Compound, Symmetry, Method, Result
SrGdFe4C4, P4/mmm, r²SCAN, interband ε2 (0.5 eV) 40; interband ε2 (0.75 eV) 35; interband ε2 (1 eV) 27; interband ε2 (1.25 eV) 20; interband ε2 (1.5 eV) 20; interband ε2 (2 eV) 15
Hf2PtAu3, P4mm, r²SCAN, interband ε2 (3 eV) 17; interband ε2 (5 eV) 15
Nb4Ga2N, Pbam, r²SCAN, interband ε2 (0.5 eV) 50; interband ε2 (0.75 eV) 36; interband ε2 (1 eV) 31; interband ε2 (1.25 eV) 26; interband ε2 (1.5 eV) 26; interband ε2 (2 eV) 24
PtSi (platinum silicide), I4/mcm, r²SCAN, interband ε2 (0.5 eV) 24; interband ε2 (0.75 eV) 21; interband ε2 (1 eV) 16; interband ε2 (1.25 eV) 7.7; interband ε2 (1.5 eV) 4.2; interband ε2 (2 eV) 3.4
La4Pd3Te8, P-4m2, r2SCAN+rVV10, interband ε2 (3 eV) 11; interband ε2 (5 eV) 8.5
MgZr2In, I4/mmm, r²SCAN, interband ε2 (3 eV) 16; interband ε2 (5 eV) 8.5
SrRuSn4, I4/mcm, r²SCAN, interband ε2 (3 eV) 18; interband ε2 (5 eV) 9.8
La2MgNi3Ga4, P-4m2, r²SCAN, interband ε2 (0.5 eV) 95; interband ε2 (0.75 eV) 51; interband ε2 (1 eV) 33; interband ε2 (1.25 eV) 24; interband ε2 (1.5 eV) 20; interband ε2 (2 eV) 14
MgCo4Ge6, I-42m, r²SCAN, interband ε2 (0.5 eV) 30; interband ε2 (0.75 eV) 24; interband ε2 (1 eV) 12; interband ε2 (1.25 eV) 11; interband ε2 (1.5 eV) 16; interband ε2 (2 eV) 16
ScPd14In, P4/mmm, r²SCAN, interband ε2 (3 eV) 12; interband ε2 (5 eV) 5.8
LuNiGe2, Cmcm, r²SCAN, interband ε2 (3 eV) 14; interband ε2 (5 eV) 12
Cu3SiSe2S2, C2, r²SCAN, interband ε2 (3 eV) 2.4; interband ε2 (5 eV) 7.8
La3Pd2Au, R-3c, r²SCAN, interband ε2 (3 eV) 7.1; interband ε2 (5 eV) 5.7
ZrMoSb4, Cm, r²SCAN, interband ε2 (3 eV) 20; interband ε2 (5 eV) 14
Sr2Au4Zn3Sn, P-4m2, r²SCAN, interband ε2 (0.5 eV) 88; interband ε2 (0.75 eV) 54; interband ε2 (1 eV) 49; interband ε2 (1.25 eV) 36; interband ε2 (1.5 eV) 29; interband ε2 (2 eV) 18
Ba3Pd2P3, Cmcm, r2SCAN+rVV10, interband ε2 (0.5 eV) 9.8; interband ε2 (0.75 eV) 3.8; interband ε2 (1 eV) 5.1; interband ε2 (1.25 eV) 11; interband ε2 (1.5 eV) 10; interband ε2 (2 eV) 7.2
Y6GaP2Se3, C2/m, r²SCAN, interband ε2 (0.5 eV) 23; interband ε2 (0.75 eV) 12; interband ε2 (1 eV) 12; interband ε2 (1.25 eV) 12; interband ε2 (1.5 eV) 9.1; interband ε2 (2 eV) 5.8
PuOs3B2, P6/mmm, r²SCAN, interband ε2 (3 eV) 17; interband ε2 (5 eV) 11
CaCuAu11, C2/m, r²SCAN, interband ε2 (3 eV) 8.4; interband ε2 (5 eV) 5.2
LaRuSbO, P4/nmm, r²SCAN, interband ε2 (3 eV) 6.2; interband ε2 (5 eV) 6.9
NbV2Al2, C2/m, r²SCAN, interband ε2 (0.5 eV) 69; interband ε2 (0.75 eV) 57; interband ε2 (1 eV) 45; interband ε2 (1.25 eV) 31; interband ε2 (1.5 eV) 30; interband ε2 (2 eV) 23
BaSnSb, P-6m2, r2SCAN+rVV10, interband ε2 (0.5 eV) 12; interband ε2 (0.75 eV) 19; interband ε2 (1 eV) 20; interband ε2 (1.25 eV) 14; interband ε2 (1.5 eV) 13; interband ε2 (2 eV) 16
Gd3Rh2Ag, P4/mmm, r²SCAN, interband ε2 (3 eV) 11; interband ε2 (5 eV) 8.0
VFeBeGa, F-43m, r²SCAN, interband ε2 (0.5 eV) 39; interband ε2 (0.75 eV) 35; interband ε2 (1 eV) 42; interband ε2 (1.25 eV) 52; interband ε2 (1.5 eV) 39; interband ε2 (2 eV) 23